thorium diantimonide (P4/nmm) by DFT (r2SCAN) → phonon-limited resistivity at 300 K along the most conductive direction (r2SCAN) 19.47 uOhm cm, r2SCAN electrical resistivity anisotropy ratio (max/min) 2.3, r2SCAN electron-phonon resistivity at 77 K in the Ziman approximation 4.83 uOhm cm, r2SCAN relative temperature coefficient of the electron-phonon resistivity, d(ln ρ)/dT, at 300 K 0.346 % per K, τ$_{Drude}$ (300 K, r2SCAN) 10.2 fs, Drude plasma frequency calculated with r2SCAN 4.46 eV
hafnium silicon telluride (P4/nmm) by DFT (r2SCAN) → phonon-limited resistivity at 300 K along the most conductive direction (r2SCAN) 10.96 uOhm cm
SrMg2Zn2 (I4/mmm) by DFT (r2SCAN) → phonon-limited resistivity at 300 K along the most conductive direction (r2SCAN) 10.04 uOhm cm, r2SCAN electrical resistivity anisotropy ratio (max/min) 1.06, r2SCAN electron-phonon resistivity at 77 K in the Ziman approximation 1.91 uOhm cm, r2SCAN relative temperature coefficient of the electron-phonon resistivity, d(ln ρ)/dT, at 300 K 0.353 % per K, τ$_{Drude}$ (300 K, r2SCAN) 11.0 fs, Drude plasma frequency calculated with r2SCAN 6.55 eV
BaMg$_3$Hg$_2$ (P6/mmm) by DFT (r2SCAN) → phonon-limited resistivity at 300 K along the most conductive direction (r2SCAN) 15.98 uOhm cm, r2SCAN electrical resistivity anisotropy ratio (max/min) 1.81, r2SCAN electron-phonon resistivity at 77 K in the Ziman approximation 4.51 uOhm cm, r2SCAN relative temperature coefficient of the electron-phonon resistivity, d(ln ρ)/dT, at 300 K 0.349 % per K, τ$_{Drude}$ (300 K, r2SCAN) 8.5 fs, Drude plasma frequency calculated with r2SCAN 5.02 eV
rock-salt YP (Fm-3m) by DFT (r2SCAN) → phonon-limited resistivity at 300 K along the most conductive direction (r2SCAN) 34.50 uOhm cm, r2SCAN electrical resistivity anisotropy ratio (max/min) 1, r2SCAN electron-phonon resistivity at 77 K in the Ziman approximation 2.62 uOhm cm, r2SCAN relative temperature coefficient of the electron-phonon resistivity, d(ln ρ)/dT, at 300 K 0.41 % per K, τ$_{Drude}$ (300 K, r2SCAN) 49.6 fs, Drude plasma frequency calculated with r2SCAN 1.69 eV
ScBe$_2$H (P-6m2) by DFT (r2SCAN) → phonon-limited resistivity at 300 K along the most conductive direction (r2SCAN) 10.29 uOhm cm, r2SCAN electrical resistivity anisotropy ratio (max/min) 2.11, r2SCAN electron-phonon resistivity at 77 K in the Ziman approximation 0.93 uOhm cm, phonon-limited (1/ρ)(dρ/dT) at T = 300 K 0.531 % per K, τ$_{Drude}$ (300 K, r2SCAN) 8.1 fs, Drude plasma frequency calculated with r2SCAN 6.17 eV
LiMgNiSb (F-43m) by DFT (r2SCAN) → phonon-limited resistivity at 300 K along the most conductive direction (r2SCAN) 33.12 uOhm cm, r2SCAN electrical resistivity anisotropy ratio (max/min) 1, r2SCAN electron-phonon resistivity at 77 K in the Ziman approximation 5.70 uOhm cm, r2SCAN relative temperature coefficient of the electron-phonon resistivity, d(ln ρ)/dT, at 300 K 0.36 % per K, τ$_{Drude}$ (300 K, r2SCAN) 41.5 fs, Drude plasma frequency calculated with r2SCAN 1.89 eV
Ca4PdCd3 (Im-3m) by DFT (r2SCAN) → phonon-limited resistivity at 300 K along the most conductive direction (r2SCAN) 14.87 uOhm cm, r2SCAN electrical resistivity anisotropy ratio (max/min) 1, r2SCAN electron-phonon resistivity at 77 K in the Ziman approximation 3.25 uOhm cm, r2SCAN relative temperature coefficient of the electron-phonon resistivity, d(ln ρ)/dT, at 300 K 0.343 % per K, τ$_{Drude}$ (300 K, r2SCAN) 9.5 fs, Drude plasma frequency calculated with r2SCAN 5.87 eV
β-MgPd3 (Pm-3m) by DFT (r2SCAN) → phonon-limited resistivity at 300 K along the most conductive direction (r2SCAN) 8.10 uOhm cm, r2SCAN electrical resistivity anisotropy ratio (max/min) 1, r2SCAN electron-phonon resistivity at 77 K in the Ziman approximation 1.47 uOhm cm, r2SCAN relative temperature coefficient of the electron-phonon resistivity, d(ln ρ)/dT, at 300 K 0.35 % per K, τ$_{Drude}$ (300 K, r2SCAN) 16.3 fs, Drude plasma frequency calculated with r2SCAN 6.08 eV
shandite-type Ni$_3$In$_2$S$_2$ by DFT (r2SCAN) → phonon-limited resistivity at 300 K along the most conductive direction (r2SCAN) 20.58 uOhm cm, r2SCAN electrical resistivity anisotropy ratio (max/min) 2.27, r2SCAN electron-phonon resistivity at 77 K in the Ziman approximation 3.79 uOhm cm, r2SCAN relative temperature coefficient of the electron-phonon resistivity, d(ln ρ)/dT, at 300 K 0.38 % per K, electron mean free time in the Drude model at 300 K 18.3 fs, Drude plasma frequency calculated with r2SCAN 3.25 eV
NiZnSb (F-43m) by DFT (r2SCAN) → phonon-limited resistivity at 300 K along the most conductive direction (r2SCAN) 7.72 uOhm cm, r2SCAN electrical resistivity anisotropy ratio (max/min) 1, resistivity due to phonon scattering at 77 K, calculated with Ziman's formula 1.28 uOhm cm, r2SCAN relative temperature coefficient of the electron-phonon resistivity, d(ln ρ)/dT, at 300 K 0.36 % per K, τ$_{Drude}$ (300 K, r2SCAN) 13.8 fs, Drude plasma frequency calculated with r2SCAN 6.78 eV
NaMg$_2$RhPd$_2$ (P4/mmm) by DFT (r2SCAN) → phonon-limited resistivity at 300 K along the most conductive direction (r2SCAN) 3.47 uOhm cm, r2SCAN electrical resistivity anisotropy ratio (max/min) 1.38, r2SCAN electron-phonon resistivity at 77 K in the Ziman approximation 0.70 uOhm cm, r2SCAN relative temperature coefficient of the electron-phonon resistivity, d(ln ρ)/dT, at 300 K 0.356 % per K, τ$_{Drude}$ (300 K, r2SCAN) 38.3 fs, Drude plasma frequency calculated with r2SCAN 5.78 eV
BaAg$_2$SnGe (I4mm) by DFT (r2SCAN) → phonon-limited resistivity at 300 K along the most conductive direction (r2SCAN) 11.82 uOhm cm, r2SCAN electrical resistivity anisotropy ratio (max/min) 1.87, r2SCAN electron-phonon resistivity at 77 K in the Ziman approximation 3.54 uOhm cm, r2SCAN relative temperature coefficient of the electron-phonon resistivity, d(ln ρ)/dT, at 300 K 0.345 % per K, τ$_{Drude}$ (300 K, r2SCAN) 10.8 fs, Drude plasma frequency calculated with r2SCAN 5.14 eV
Ho2Cu2GaSi (P3m1) by DFT (r2SCAN) → phonon-limited resistivity at 300 K along the most conductive direction (r2SCAN) 40.09 uOhm cm, r2SCAN electrical resistivity anisotropy ratio (max/min) 2, resistivity due to phonon scattering at 77 K, calculated with Ziman's formula 9.64 uOhm cm, r2SCAN relative temperature coefficient of the electron-phonon resistivity, d(ln ρ)/dT, at 300 K 0.349 % per K, τ$_{Drude}$ (300 K, r2SCAN) 8.8 fs, Drude plasma frequency calculated with r2SCAN 3.40 eV
ThBeSi (P6$_3$/mmc) by DFT (r2SCAN) → phonon-limited resistivity at 300 K along the most conductive direction (r2SCAN) 10.81 uOhm cm, r2SCAN electrical resistivity anisotropy ratio (max/min) 1.42, r2SCAN electron-phonon resistivity at 77 K in the Ziman approximation 1.41 uOhm cm, r2SCAN relative temperature coefficient of the electron-phonon resistivity, d(ln ρ)/dT, at 300 K 0.41 % per K, τ$_{Drude}$ (300 K, r2SCAN) 40.1 fs, Drude plasma frequency calculated with r2SCAN 3.19 eV
RuPtP (F-43m) by DFT (r2SCAN) → phonon-limited resistivity at 300 K along the most conductive direction (r2SCAN) 4.82 uOhm cm, r2SCAN electrical resistivity anisotropy ratio (max/min) 1, r2SCAN electron-phonon resistivity at 77 K in the Ziman approximation 0.67 uOhm cm, r2SCAN relative temperature coefficient of the electron-phonon resistivity, d(ln ρ)/dT, at 300 K 0.379 % per K, τ$_{Drude}$ (300 K, r2SCAN) 21.0 fs, Drude plasma frequency calculated with r2SCAN 6.96 eV
AuCu3-type LaTl$_3$ by DFT (r2SCAN) → phonon-limited resistivity at 300 K along the most conductive direction (r2SCAN) 22.59 uOhm cm, r2SCAN electrical resistivity anisotropy ratio (max/min) 1, r2SCAN electron-phonon resistivity at 77 K in the Ziman approximation 5.20 uOhm cm, r2SCAN relative temperature coefficient of the electron-phonon resistivity, d(ln ρ)/dT, at 300 K 0.34 % per K, τ$_{Drude}$ (300 K, r2SCAN) 6.7 fs, Drude plasma frequency calculated with r2SCAN 5.67 eV
MgTiRh$_2$ (Fm-3m) by DFT (r2SCAN) → phonon-limited resistivity at 300 K along the most conductive direction (r2SCAN) 13.65 uOhm cm, r2SCAN electrical resistivity anisotropy ratio (max/min) 1, r2SCAN electron-phonon resistivity at 77 K in the Ziman approximation 1.81 uOhm cm, r2SCAN relative temperature coefficient of the electron-phonon resistivity, d(ln ρ)/dT, at 300 K 0.375 % per K, τ$_{Drude}$ (300 K, r2SCAN) 71.4 fs, Drude plasma frequency calculated with r2SCAN 2.24 eV
Ti$_2$MoIr (Fm-3m) by DFT (r2SCAN) → phonon-limited resistivity at 300 K along the most conductive direction (r2SCAN) 19.01 uOhm cm
TiV4B4P3 (P-6m2) by DFT (r2SCAN) → phonon-limited resistivity at 300 K along the most conductive direction (r2SCAN) 19.07 uOhm cm, r2SCAN electrical resistivity anisotropy ratio (max/min) 1.56, r2SCAN electron-phonon resistivity at 77 K in the Ziman approximation 1.09 uOhm cm, phonon-limited (1/ρ)(dρ/dT) at T = 300 K 0.461 % per K, τ$_{Drude}$ (300 K, r2SCAN) 24.7 fs, Drude plasma frequency calculated with r2SCAN 3.03 eV
Lu$_2$RhPd (Fm-3m) by DFT (r2SCAN) → phonon-limited resistivity at 300 K along the most conductive direction (r2SCAN) 6.79 uOhm cm, r2SCAN electrical resistivity anisotropy ratio (max/min) 1, r2SCAN electron-phonon resistivity at 77 K in the Ziman approximation 1.42 uOhm cm, r2SCAN relative temperature coefficient of the electron-phonon resistivity, d(ln ρ)/dT, at 300 K 0.344 % per K, τ$_{Drude}$ (300 K, r2SCAN) 19.6 fs, Drude plasma frequency calculated with r2SCAN 6.07 eV
BaSn$_5$ (P6/mmm) by DFT (r2SCAN) → phonon-limited resistivity at 300 K along the most conductive direction (r2SCAN) 40.73 uOhm cm
Ta$_2$CAs (P6$_3$/mmc) by DFT (r2SCAN) → phonon-limited resistivity at 300 K along the most conductive direction (r2SCAN) 14.37 uOhm cm, r2SCAN electrical resistivity anisotropy ratio (max/min) 1.28, r2SCAN electron-phonon resistivity at 77 K in the Ziman approximation 2.40 uOhm cm, r2SCAN relative temperature coefficient of the electron-phonon resistivity, d(ln ρ)/dT, at 300 K 0.392 % per K, τ$_{Drude}$ (300 K, r2SCAN) 9.8 fs, Drude plasma frequency calculated with r2SCAN 5.45 eV
SrZnSi (P6$_3$/mmc) by DFT (r2SCAN) → phonon-limited resistivity at 300 K along the most conductive direction (r2SCAN) 56.28 uOhm cm, r2SCAN electrical resistivity anisotropy ratio (max/min) 4.26, r2SCAN electron-phonon resistivity at 77 K in the Ziman approximation 10.56 uOhm cm, r2SCAN relative temperature coefficient of the electron-phonon resistivity, d(ln ρ)/dT, at 300 K 0.371 % per K, τ$_{Drude}$ (300 K, r2SCAN) 21.3 fs, Drude plasma frequency calculated with r2SCAN 1.74 eV
rock-salt YSb (Fm-3m) by DFT (r2SCAN) → phonon-limited resistivity at 300 K along the most conductive direction (r2SCAN) 24.25 uOhm cm, r2SCAN electrical resistivity anisotropy ratio (max/min) 1, r2SCAN electron-phonon resistivity at 77 K in the Ziman approximation 3.84 uOhm cm, r2SCAN relative temperature coefficient of the electron-phonon resistivity, d(ln ρ)/dT, at 300 K 0.36 % per K, τ$_{Drude}$ (300 K, r2SCAN) 45.4 fs, Drude plasma frequency calculated with r2SCAN 2.11 eV
La$_2$CF (P-3m1) by DFT (r2SCAN) → phonon-limited resistivity at 300 K along the most conductive direction (r2SCAN) 126.99 uOhm cm, r2SCAN electrical resistivity anisotropy ratio (max/min) 4.22, r2SCAN electron-phonon resistivity at 77 K in the Ziman approximation 24.20 uOhm cm, r2SCAN relative temperature coefficient of the electron-phonon resistivity, d(ln ρ)/dT, at 300 K 0.38 % per K, τ$_{Drude}$ (300 K, r2SCAN) 8.2 fs, Drude plasma frequency calculated with r2SCAN 1.87 eV
AlB2-type yttrium diboride by DFT (r2SCAN) → phonon-limited resistivity at 300 K along the most conductive direction (r2SCAN) 14.11 uOhm cm, r2SCAN electrical resistivity anisotropy ratio (max/min) 1.11, r2SCAN electron-phonon resistivity at 77 K in the Ziman approximation 1.00 uOhm cm, r2SCAN relative temperature coefficient of the electron-phonon resistivity, d(ln ρ)/dT, at 300 K 0.48 % per K, τ$_{Drude}$ (300 K, r2SCAN) 12.4 fs, Drude plasma frequency calculated with r2SCAN 5.21 eV
HfTiRu2 (P4/mmm) by DFT (r2SCAN) → phonon-limited resistivity at 300 K along the most conductive direction (r2SCAN) 5.32 uOhm cm, r2SCAN electrical resistivity anisotropy ratio (max/min) 1.03, r2SCAN electron-phonon resistivity at 77 K in the Ziman approximation 0.62 uOhm cm, r2SCAN relative temperature coefficient of the electron-phonon resistivity, d(ln ρ)/dT, at 300 K 0.38 % per K, electron mean free time in the Drude model at 300 K 46.4 fs, Drude plasma frequency calculated with r2SCAN 4.41 eV
PtCu$_2$Zn (P4/mmm) by DFT (r2SCAN) → phonon-limited resistivity at 300 K along the most conductive direction (r2SCAN) 3.48 uOhm cm, r2SCAN electrical resistivity anisotropy ratio (max/min) 2.3, resistivity due to phonon scattering at 77 K, calculated with Ziman's formula 0.78 uOhm cm, r2SCAN relative temperature coefficient of the electron-phonon resistivity, d(ln ρ)/dT, at 300 K 0.353 % per K, τ$_{Drude}$ (300 K, r2SCAN) 26.9 fs, Drude plasma frequency calculated with r2SCAN 6.52 eV
Nb$_3$Re (P4/mmm) by DFT (r2SCAN) → phonon-limited resistivity at 300 K along the most conductive direction (r2SCAN) 5.79 uOhm cm, r2SCAN electrical resistivity anisotropy ratio (max/min) 1.21, resistivity due to phonon scattering at 77 K, calculated with Ziman's formula 0.76 uOhm cm, r2SCAN relative temperature coefficient of the electron-phonon resistivity, d(ln ρ)/dT, at 300 K 0.37 % per K, τ$_{Drude}$ (300 K, r2SCAN) 14.5 fs, Drude plasma frequency calculated with r2SCAN 7.40 eV
cubic titanium carbide by DFT (r2SCAN) → phonon-limited resistivity at 300 K along the most conductive direction (r2SCAN) 11.71 uOhm cm, r2SCAN electrical resistivity anisotropy ratio (max/min) 1, resistivity due to phonon scattering at 77 K, calculated with Ziman's formula 0.40 uOhm cm, r2SCAN relative temperature coefficient of the electron-phonon resistivity, d(ln ρ)/dT, at 300 K 0.56 % per K, τ$_{Drude}$ (300 K, r2SCAN) 28.7 fs, Drude plasma frequency calculated with r2SCAN 3.82 eV
NaRhH3 (Pm-3m) by DFT (r2SCAN) → phonon-limited resistivity at 300 K along the most conductive direction (r2SCAN) 1.19 uOhm cm, r2SCAN electrical resistivity anisotropy ratio (max/min) 1, r2SCAN electron-phonon resistivity at 77 K in the Ziman approximation 0.06 uOhm cm, r2SCAN relative temperature coefficient of the electron-phonon resistivity, d(ln ρ)/dT, at 300 K 0.816 % per K, τ$_{Drude}$ (300 K, r2SCAN) 103.3 fs, Drude plasma frequency calculated with r2SCAN 6.31 eV